According to r²SCAN, Na-doped CdTe (F-43m, 9.0×10²⁰ cm⁻³, 6.25% of Cd sites substituted) (periodic doping, neutral charge state, lattice vectors held at pristine r2SCAN+rVV10 values, SOC off) (remark: the same calculation in HSE06 missed its lab check) has an optical band gap widening of the undoped host with the same number of holes in the rigid-band model of 0.386 eV, a conductivity effective mass of the undoped host with the same number of holes in the rigid-band model of 0.637 m_e and a rigid-band unscreened plasma energy of the pristine host at equal hole density of 1.40 eV.
According to r²SCAN, wurtzite CdSe, space group P6₃mc (No. 186), doped with Ga at 2.78% of the Cd sites (4.9×10^20 cm^-3) (periodic doping, neutral charge state, lattice vectors held at pristine r2SCAN+rVV10 values, SOC off) (remark: the same calculation in HSE06 missed its lab check) has a Moss–Burstein shift from rigid-band filling of the pure host to the same electron concentration of 1.240 eV, an optical mass m_opt of the unperturbed host bands filled to the same electron concentration of 0.333 m_e and an unscreened plasmon energy of the undoped host at matched electron density in the rigid-band approximation (RBA) of 1.42 eV.
According to r2SCAN on r2SCAN+rVV10 geometries, γ-InSe (R3m) with 3.12 % of the In atoms substituted by Zn, i.e. 5.3×10²⁰ Zn per cm³ (bulk layered crystal, periodic neutral dopants, site beside 3 Se and 1 In (lower half of its layer, along z), undoped r2SCAN+rVV10 lattice, site symmetry 3m, no SOC) (remark: the same calculation in HSE06 missed its lab check; another form is close in energy, and other methods may prefer it) has a shift of the absorption edge to higher energy of 0.542 eV, a hole conductivity effective mass of 0.561 m_e and a bare plasma energy of 1.14 eV.
At the LAK on r2SCAN geometries level, Na-doped ZnTe (F-43m, 5.6×10²⁰ cm⁻³, 3.12% of Zn sites substituted) (periodic doping, neutral charge state, lattice vectors held at pristine r2SCAN+rVV10 values, SOC off) (remark: the same calculation in HSE06 missed its lab check) shows a shift of the absorption edge to higher energy of 0.254 eV, a hole conductivity effective mass of 0.574 m_e and a bare plasma energy of 1.16 eV.
At the HSE06 on r2SCAN geometries level, Zn2SnO4 (P4122) with Ti replacing 6.25% of the Zn atoms, i.e. 1.5×10²¹ Ti atoms per cm³ (neutral impurity under periodic boundary conditions, site surrounded by 6 O, site-symmetry group 2, cell held at the undoped r2SCAN lattice, without spin-orbit coupling) (remark: this method missed its lab check) shows a Moss–Burstein shift from rigid-band filling of the pure host to the same electron concentration of 1.384 eV, an optical mass m_opt of the unperturbed host bands filled to the same electron concentration of 0.454 m_e and an unscreened plasmon energy of the undoped host at matched electron density in the rigid-band approximation (RBA) of 2.17 eV.
At the LAK on r2SCAN geometries level, crystalline InAs (F-43m) containing 6.25 Sn_As impurities per hundred As sites (1.1×10²¹ cm⁻³) (periodic doping, neutral charge state, lattice vectors held at pristine r2SCAN+rVV10 values, SOC off) (remark: the same calculation in HSE06 missed its lab check; the band is ill-defined at some k-points) shows a shift of the absorption edge to higher energy of 0.343 eV.
According to r²SCAN, N-doped ZnTe (F-43m, 2.8×10²⁰ cm⁻³, 1.56% of Te sites substituted) (periodic doping, neutral charge state, lattice vectors held at pristine r2SCAN+rVV10 values, SOC off) (remark: the same calculation in HSE06 missed its lab check) has an optical band gap widening of the undoped host with the same number of holes in the rigid-band model of 0.198 eV, a conductivity effective mass of the undoped host with the same number of holes in the rigid-band model of 0.509 m_e and a rigid-band unscreened plasma energy of the pristine host at equal hole density of 0.868 eV.